trigonal Mo2RhPt in P3m1, #156 was studied in GGA-PBEsol, where its atomic volume equals 14.9 Å^3/atom.